First-principles data

At the r2SCAN level, SmRu2Al2B (space group P4/mmm) (remark: 4f moments left out) shows a magnetic moment per atom of 0.00 μ_B/atom.
At the r2SCAN level, MnFeB4 (space group Cmmm) shows a maximum local magnetic moment of 3.84 μ_B, a saturation magnetic polarisation J<sub>s</sub> of 0.00 T, a spin polarization ratio at the Fermi energy (absolute value) of 0.00 % and an E(lowest non-FM order) − E(FM) of -99 meV per magnetic atom.
According to PBEsol+DMFT at 600 K with a fixed double counting, MAX-phase Cr<sub>2</sub>GaN (double counting: fixed, bands: pbesol, kelvin: 600) has a spectral weight on magnetic ions normalised to the total at the poorer edge of the DMFT energy gap, assigned 0 if there is no gap or a broad band sets it of 0.00 %.
According to r2SCAN+rVV10, NiHfSe<sub>4</sub> (space group P2<sub>1</sub>/m) has a magnetic moment per atom of 0.00 μ_B/atom.
At the r2SCAN+U level, zincochromite (ZnCr<sub>2</sub>O<sub>4</sub>) shows a calculated bandgap energy of 3.09 eV.
According to r2SCAN, SrRu<sub>2</sub>O<sub>4</sub> (space group P2<sub>1</sub>/m) has a heat of formation of -1.59 eV/atom.
At the r2SCAN level, Hf<sub>6</sub>Ge (space group C2/m) shows a heat of formation of -0.25 eV/atom.
At the r2SCAN level, La2WO5 (space group Cm) shows a heat of formation of -3.10 eV/atom.